Simulation summary

the study of a defect (r2SCAN, against HSE06's band edges) predicts that V_O in Ta2Zr2HfO11 in C2 has a ΔHf of the defect at EF = E_VBM + Eg/2 in its most favorable growth limit of -0.47 eV.